Calculated properties

| Crystal | Case | Method | Remark | Result |
|---|---|---|---|---|
| wurtzite Al0.67Sc0.33N with In on 12.5% of the cation sites | stress-free, one quasi-random Al26Sc16In6N48 cell, single domain | r2SCAN+rVV10 | this method missed its lab check | piezoelectric charge coefficient (d33) 21.0 pm/V; piezoelectric charge coefficient (d31) -7.8 pm/V; piezoelectric charge coefficient (d15) -2.9 pm/V; thin-film piezoelectric coefficient d33,f along c, substrate-clamped 11.32 pm/V |
| polar orthorhombic (Pca21) Hf0.5Zr0.5O2 with Si on 6.25% of the cation sites and uncompensated vacancies on 1.56% of the O sites | stress-free, one quasi-random Hf15Zr15Si2O63 cell, single domain, axis 1 the long one and 3 along the polarization as counted from fluorite | r2SCAN+rVV10 | not checked against measurements; uncertain, as one strain is very soft | piezoelectric charge coefficient (d33) -3.1 pm/V; piezoelectric charge coefficient (d31) -4.8 pm/V; piezoelectric charge coefficient (d32) -1.4 pm/V; piezoelectric charge coefficient (d15) -9.1 pm/V; piezoelectric charge coefficient (d24) 8.9 pm/V |
| charge-compensated Mo-doped polar orthorhombic HfO2 (Pca2_1) with Mo on 6.25% and vacancies on 3.12% of the cation sites | fully relaxed, one Hf29Mo2O64 special quasirandom structure (SQS), single-domain, x_1 along the long axis and x_3 along P, with P referenced to fluorite | DFT (PBEsol) | not checked against measurements | piezoelectric charge coefficient (d33) -2.4 pm/V; piezoelectric charge coefficient (d31) -5.8 pm/V; piezoelectric charge coefficient (d32) -1.8 pm/V; piezoelectric charge coefficient (d15) -3.9 pm/V; piezoelectric charge coefficient (d24) 7.0 pm/V; thin-film piezoelectric coefficient d33,f along c, substrate-clamped -4.59 pm/V |
| Ga,V-codoped polar orthorhombic Hf0.5Zr0.5O2 (Pca2₁) with 9.38% Ga and 9.38% V on the cation sites | fully relaxed, one Hf13Zr13Ga3V3O64 special quasirandom structure (SQS), single-domain, x_1 along the long axis and x_3 along P, with P referenced to fluorite | DFT-LDA | not checked against measurements | piezoelectric charge coefficient (d33) -4.2 pm/V; piezoelectric charge coefficient (d31) -2.3 pm/V; piezoelectric charge coefficient (d32) -4.2 pm/V; piezoelectric charge coefficient (d15) -0.2 pm/V; piezoelectric charge coefficient (d24) 11.0 pm/V; thin-film piezoelectric coefficient d33,f along c, substrate-clamped -5.74 pm/V |
| polar orthorhombic (Pca21) Hf0.5Zr0.5O2 with uncompensated vacancies on 3.12% of the O sites | stress-free, one quasi-random Hf16Zr16O62 cell, single domain, axis 1 the long one and 3 along the polarization as counted from fluorite | DFT-LDA | not checked against measurements | piezoelectric charge coefficient (d33) -4.8 pm/V; piezoelectric charge coefficient (d31) -0.3 pm/V; piezoelectric charge coefficient (d32) -2.1 pm/V; piezoelectric charge coefficient (d15) -1.6 pm/V; piezoelectric charge coefficient (d24) 8.1 pm/V; thin-film piezoelectric coefficient d33,f along c, substrate-clamped -5.74 pm/V |
| polar Pca2₁ Hf0.5Zr0.5O2 containing In on 12.5% of cation sites together with compensating O-site vacancies on 3.12% of O sites | fully relaxed, one Hf14Zr14In4O62 special quasirandom structure (SQS), single-domain, x_1 along the long axis and x_3 along P, with P referenced to fluorite | r2SCAN meta-GGA | not checked against measurements; functionals disagree widely | piezoelectric charge coefficient (d33) 0.0 pm/V; thin-film piezoelectric coefficient d33,f along c, substrate-clamped -1.54 pm/V |
| polar Pca2₁ Hf0.75Zr0.25O2 containing La on 12.5% of cation sites together with compensating O-site vacancies on 3.12% of O sites | fully relaxed, one Hf21Zr7La4O62 special quasirandom structure (SQS), single-domain, x_1 along the long axis and x_3 along P, with P referenced to fluorite | r2SCAN+rVV10 | not checked against measurements; uncertain, as one strain is very soft; functionals disagree widely | piezoelectric charge coefficient (d33) 4.8 pm/V |
| wurtzite Al0.67Sc0.33N doped with Be on 6.25% of cation sites and charge-compensated by vacancies on 2.08% of the N sites | stress-free, Al29Sc16Be3N47 SQS supercell, one configuration, monodomain | DFT (PBEsol) | the same calculation in r2SCAN+rVV10 missed its lab check | piezoelectric charge coefficient (d33) 30.4 pm/V; piezoelectric charge coefficient (d31) -10.7 pm/V; piezoelectric charge coefficient (d15) -2.8 pm/V; thin-film piezoelectric coefficient d33,f along c, substrate-clamped 15.76 pm/V |
| wurtzite-type GaN with Sc substituting 41.7% of the cations in c-axis-oriented columns | monodomain state, Ga28Sc20N48 cell at its equilibrium lattice parameters | r2SCAN meta-GGA | the same calculation in r2SCAN+rVV10 missed its lab check | piezoelectric charge coefficient (d33) 14.9 pm/V; piezoelectric charge coefficient (d31) -5.6 pm/V; piezoelectric charge coefficient (d15) -2.9 pm/V; thin-film piezoelectric coefficient d33,f along c, substrate-clamped 8.54 pm/V |
| wurtzite-structure AlN containing 8.33 at.% gallium and 8.33 at.% yttrium relative to total cations | stress-free, Al40Ga4Y4N48 SQS supercell, one configuration, monodomain | r2SCAN+rVV10 | this method missed its lab check | piezoelectric charge coefficient (d33) 6.5 pm/V; piezoelectric charge coefficient (d31) -2.7 pm/V; piezoelectric charge coefficient (d15) -3.7 pm/V; thin-film piezoelectric coefficient d33,f along c, substrate-clamped 4.67 pm/V |
| wurtzite AlN with Sr on 8.33% of the cation sites and Ge on 8.33% of the cation sites | stress-free, one quasi-random Al40Sr4Ge4N48 cell, single domain | r2SCAN meta-GGA | the same calculation in r2SCAN+rVV10 missed its lab check | piezoelectric charge coefficient (d33) 5.2 pm/V; piezoelectric charge coefficient (d31) -2.1 pm/V; piezoelectric charge coefficient (d15) -3.9 pm/V; thin-film piezoelectric coefficient d33,f along c, substrate-clamped 3.87 pm/V |
| wurtzite Al0.83Sc0.17N with O on 12.5% of the anion sites and compensating vacancies on 4.17% of the cation sites | stress-free, one quasi-random Al38Sc8N42O6 cell, single domain | DFT (PBEsol) | the same calculation in r2SCAN+rVV10 missed its lab check | piezoelectric charge coefficient (d33) 18.1 pm/V; piezoelectric charge coefficient (d31) -7.0 pm/V; piezoelectric charge coefficient (d15) -3.1 pm/V; thin-film piezoelectric coefficient d33,f along c, substrate-clamped 10.61 pm/V |
| wurtzite Al0.75Sc0.25N with In on 2.08% of the cation sites | stress-free, one quasi-random Al35Sc12InN48 cell, single domain | DFT-LDA | the same calculation in r2SCAN+rVV10 missed its lab check | piezoelectric charge coefficient (d33) 17.7 pm/V; piezoelectric charge coefficient (d31) -6.6 pm/V; piezoelectric charge coefficient (d15) -3.1 pm/V; thin-film piezoelectric coefficient d33,f along c, substrate-clamped 10.10 pm/V |
| wurtzite GaN with 25% Nd on the cation sublattice | stress-free, Ga36Nd12N48 SQS supercell, one configuration, monodomain | HSE06 hybrid DFT | the same calculation in r2SCAN+rVV10 missed its lab check | piezoelectric charge coefficient (d33) 8.0 pm/V; piezoelectric charge coefficient (d31) -4.1 pm/V; piezoelectric charge coefficient (d15) -6.2 pm/V; thin-film piezoelectric coefficient d33,f along c, substrate-clamped 4.60 pm/V |
| non-centrosymmetric orthorhombic ZrO2 (Pca2_1) with a cation-site La fraction of 12.5%, a compensating O-site vacancy fraction of 3.12% and dopant clustering on adjacent sites | cell and ions relaxed to zero stress, Zr28La4O62 cell, single-domain state, 1 along the long axis, 3 along P measured from the fluorite phase | DFT (PBEsol) | not checked against measurements; the polar phase is strongly distorted; uncertain, as one strain is very soft | piezoelectric charge coefficient (d33) 4.1 pm/V; piezoelectric charge coefficient (d31) 5.2 pm/V; piezoelectric charge coefficient (d32) -4.6 pm/V; piezoelectric charge coefficient (d15) 10.9 pm/V; piezoelectric charge coefficient (d24) 18.1 pm/V |
| polar Pca2₁ HfO2 containing Nd on 18.8% of cation sites together with compensating O-site vacancies on 4.69% of O sites | fully relaxed, one Hf26Nd6O61 special quasirandom structure (SQS), single-domain, x_1 along the long axis and x_3 along P, with P referenced to fluorite | DFT-LDA | not checked against measurements; the polar phase is strongly distorted | piezoelectric charge coefficient (d33) -2.0 pm/V; piezoelectric charge coefficient (d31) -0.7 pm/V; piezoelectric charge coefficient (d32) -0.3 pm/V; piezoelectric charge coefficient (d15) 2.0 pm/V; piezoelectric charge coefficient (d24) 6.3 pm/V; thin-film piezoelectric coefficient d33,f along c, substrate-clamped -2.33 pm/V |
| wurtzite-structure AlN containing 25 at.% calcium and 25 at.% hafnium relative to total cations | stress-free, Al24Ca12Hf12N48 SQS supercell, one configuration, monodomain | r2SCAN meta-GGA | the same calculation in r2SCAN+rVV10 missed its lab check | piezoelectric charge coefficient (d33) 30.4 pm/V; piezoelectric charge coefficient (d31) -10.9 pm/V; piezoelectric charge coefficient (d15) -3.5 pm/V; thin-film piezoelectric coefficient d33,f along c, substrate-clamped 15.23 pm/V |
| wurtzite GaN with 50% Sc on the cation sublattice | stress-free, Ga24Sc24N48 SQS supercell, one configuration, monodomain | HSE06 hybrid DFT | the same calculation in r2SCAN+rVV10 missed its lab check | piezoelectric charge coefficient (d33) 35.2 pm/V; piezoelectric charge coefficient (d31) -12.2 pm/V; piezoelectric charge coefficient (d15) -2.1 pm/V; thin-film piezoelectric coefficient d33,f along c, substrate-clamped 15.57 pm/V |
| polar orthorhombic (Pca21) HfO2 with Cr on 6.25% of the cation sites and compensating vacancies on 1.56% of the O sites | stress-free, one quasi-random Hf30Cr2O63 cell, single domain, axis 1 the long one and 3 along the polarization as counted from fluorite | DFT-LDA | not checked against measurements | piezoelectric charge coefficient (d33) -3.0 pm/V; piezoelectric charge coefficient (d31) -1.0 pm/V; piezoelectric charge coefficient (d32) -1.5 pm/V; piezoelectric charge coefficient (d15) -1.4 pm/V; piezoelectric charge coefficient (d24) 6.8 pm/V; thin-film piezoelectric coefficient d33,f along c, substrate-clamped -3.91 pm/V |
| polar orthorhombic (Pca21) ZrO2 with Gd on 3.12% of the cation sites and Ta on 3.12% of the cation sites | stress-free, one quasi-random Zr30GdTaO64 cell, single domain, axis 1 the long one and 3 along the polarization as counted from fluorite | DFT (PBEsol) | not checked against measurements | piezoelectric charge coefficient (d33) -2.7 pm/V; piezoelectric charge coefficient (d31) -2.7 pm/V; piezoelectric charge coefficient (d32) -2.9 pm/V; piezoelectric charge coefficient (d15) -3.2 pm/V; piezoelectric charge coefficient (d24) 9.9 pm/V; thin-film piezoelectric coefficient d33,f along c, substrate-clamped -4.52 pm/V |
| wurtzite Al0.67Sc0.33N with Ca on 8.33% of the cation sites and O on 8.33% of the anion sites | stress-free, Al28Sc16Ca4N44O4 SQS supercell, one configuration, monodomain | HSE06 hybrid DFT | the same calculation in r2SCAN+rVV10 missed its lab check | piezoelectric charge coefficient (d33) 23.9 pm/V; piezoelectric charge coefficient (d31) -9.1 pm/V; piezoelectric charge coefficient (d15) -3.3 pm/V; thin-film piezoelectric coefficient d33,f along c, substrate-clamped 12.17 pm/V |
| orthorhombic Pca21 HfO2 in which Al takes 12.5% of the metal sites by filling one adjacent metal plane after another normal to the a axis and 3.12% of the O atoms are removed to balance the charge | cell and ions relaxed to zero stress, Hf28Al4O62 cell, single-domain state, 1 along the long axis, 3 along P measured from the fluorite phase | DFT-LDA | not checked against measurements; uncertain, as one strain is very soft | piezoelectric charge coefficient (d33) -9.4 pm/V; piezoelectric charge coefficient (d31) -9.9 pm/V; piezoelectric charge coefficient (d32) -2.6 pm/V; piezoelectric charge coefficient (d15) -16.8 pm/V; piezoelectric charge coefficient (d24) 6.6 pm/V |
| polar orthorhombic (Pca21) HfO2 with Ca on 3.12% of the cation sites and Nb on 6.25% of the cation sites | stress-free, one quasi-random Hf29Nb2CaO64 cell, single domain, axis 1 the long one and 3 along the polarization as counted from fluorite | DFT (PBEsol) | not checked against measurements | piezoelectric charge coefficient (d33) -1.9 pm/V; piezoelectric charge coefficient (d31) -3.1 pm/V; piezoelectric charge coefficient (d32) -1.9 pm/V; piezoelectric charge coefficient (d15) -2.5 pm/V; piezoelectric charge coefficient (d24) 8.4 pm/V; thin-film piezoelectric coefficient d33,f along c, substrate-clamped -3.46 pm/V |
| Pca2_1 ZrO2:Si with 6.25% Si on the cation sublattice and 1.56% uncompensated O vacancies on the O sublattice | fully relaxed, one Zr30Si2O63 special quasirandom structure (SQS), single-domain, x_1 along the long axis and x_3 along P, with P referenced to fluorite | r2SCAN meta-GGA | not checked against measurements | piezoelectric charge coefficient (d33) -2.6 pm/V; piezoelectric charge coefficient (d31) -4.4 pm/V; piezoelectric charge coefficient (d32) -1.5 pm/V; piezoelectric charge coefficient (d15) -5.4 pm/V; piezoelectric charge coefficient (d24) 9.9 pm/V; thin-film piezoelectric coefficient d33,f along c, substrate-clamped -4.19 pm/V |